First-principles data

Compound  Space group  System  Method  Remark  Result
In3AuCo  P3m1, #156  neutral gold self-interstitial (Au_i), simulation box of 30 atoms  r²SCAN  -  largest displacement magnitude among host-lattice atoms 0.652 Å
PdSrSb  P63/mmc, #194  -  LAK  -  DOS within ~0.4 eV of E_F 0.712 states/eV per atom
titanium monoaluminide  Pmma, #51  (010) surface plane, thickness t = 5.8 Å  r²SCAN  -  E_surf 1.70 J m-2
B2NP  Pmc21, #26  (110) surface plane, thickness t = 10.0 Å  HSE  -  calculated E_g^dir 2.153 eV
BaPd4SnP2  P4/mmm  -  vdW-DF-C09  -  DOS within ~0.4 eV of E_F 0.567 states/eV per atom
In5Ag4  -  thin (100)-oriented layer, thickness ≈ 10 Å, Sn substituted for the outermost In  GGA-PBEsol  -  average distance from each atom to its closest neighbor 2.860 Å; thickness between the outermost atoms 9.752 Å; shortest interatomic distance between a substituted site and the remainder of the film 2.877 Å
AcHO2  P21/m, #11  (100) surface plane, thickness t = 8.7 Å  r²SCAN  -  EA 1.19 eV
CaY2Cu  P4/mmm  (110) surface, 7.4 Å film  HSEsol+SOC  doubtful: it includes the strain energy of another functional's geometry  E_surf 0.85 J m-2
Ti3Te  Pm-3n, #223  neutral tellurium-on-titanium antisite defect (Te_Ti), simulation box of 32 atoms  r²SCAN  -  DOS within ~0.4 eV of E_F 1.071 states/eV per atom
TaZrN3  Pnma, #62  -  PET-MAD-S 1.6 (machine-learned potential)  without LO-TO splitting  highest phonon wavenumber at q = 0 (without LO–TO splitting) 765 cm^-1
In3Se2  R-3m  -  TASK  -  DOS within ~0.4 eV of E_F 0.229 states/eV per atom
Ga3In3NP4As  P1, #1  -  r2SCAN+D3(BJ)-ATM  -  mean atomic volume 21.2 Å³ per atom